## rhombohedral cesium strontium bromide (CsSrBr3) (R3c), (11-20) surface, 12.5 Å film
hybrid DFT (HSE06) results
remark: doubtful: it includes the strain energy of another functional's geometry
surface energy: 0.2 J/m2

## trigonal HgNaCsF6(11-20) slab (P312), 5.9 Å film
DFT-LDA results
remark: doubtful: it includes the strain energy of another functional's geometry
surface energy: 0.4 J/m2

## tetragonal Pd2Nb5(100) slab (I4/mmm), 8.2 Å film
DFT (PBEsol) results
surface energy: 2.6 J/m2

## rhombohedral ZnSnSbBi(11-20) slab (R3m), 9.1 Å film
DFT (r2SCAN) results
surface energy: 0.4 J/m2

## orthorhombic Sn4OF6(001) slab (P212121), 8.0 Å film
BLYP results
remark: doubtful: it includes the strain energy of another functional's geometry
surface energy: 0.1 J/m2

## orthorhombic Sn2GaAu2(010) slab (Cmc21), 13.0 Å film
DFT (PBEsol) results
surface energy: 0.6 J/m2

## monoclinic ordered NaCl0.8Br0.2(110) slab (C2/m), 15.1 Å film
r2SCAN+D4 results
surface energy: 0.5 J/m2

## Ag3Cu4 (Cm), (010) surface, 5.5 Å film
DFT (PBEsol) results
surface energy: 1.5 J/m2